Calculated properties

- GdSi2 (space group I41/amd): DFT (r2SCAN) bulk resistivity times mean free path along the axis where the product is largest 16.2 ×10⁻¹⁶ Ω m²
- tetragonal LaFeRhSi₂ (space group I4̄m2): DFT (r2SCAN) bulk resistivity times mean free path along the axis where the product is largest 26.7 ×10⁻¹⁶ Ω m²
- ZrTiNi (space group P4/nmm): DFT (r2SCAN) bulk resistivity times mean free path along the axis where the product is largest 26.1 ×10⁻¹⁶ Ω m²
- monoclinic Cu₅Zn₇ (space group C2/m): DFT (r2SCAN) bulk resistivity times mean free path along the axis where the product is largest 9.79 ×10⁻¹⁶ Ω m²
- tetragonal Sr₂RhPt₃Sn₄ (space group P4̄m2): DFT (r2SCAN) bulk resistivity times mean free path along the axis where the product is largest 54.2 ×10⁻¹⁶ Ω m²
- hexagonal Sc₂Ir₁₂P₇ (space group P6̄): DFT (r2SCAN) bulk resistivity times mean free path along the axis where the product is largest 47.1 ×10⁻¹⁶ Ω m²
- orthorhombic Sr₃Au₄Sb₄ (space group Immm): r2SCAN+rVV10 bulk resistivity times mean free path along the axis where the product is largest 109 ×10⁻¹⁶ Ω m²
- tetragonal ZnIn₁₄Sn (space group P4/mmm): DFT (r2SCAN) bulk resistivity times mean free path along the axis where the product is largest 10.2 ×10⁻¹⁶ Ω m²
- tetragonal YRhGa₄Al (space group P4/mmm): DFT (r2SCAN) bulk resistivity times mean free path along the axis where the product is largest 23.1 ×10⁻¹⁶ Ω m²
- tetragonal Pt₉InSn₂ (space group P4/mmm): DFT (r2SCAN) bulk resistivity times mean free path along the axis where the product is largest 26.2 ×10⁻¹⁶ Ω m²
- NiAuGa (space group C2/m): DFT (r2SCAN) bulk resistivity times mean free path along the axis where the product is largest 17.1 ×10⁻¹⁶ Ω m²
- tetragonal Ca₂MgPt₄Sb₃ (space group P4̄m2): DFT (r2SCAN) bulk resistivity times mean free path along the axis where the product is largest 17.2 ×10⁻¹⁶ Ω m²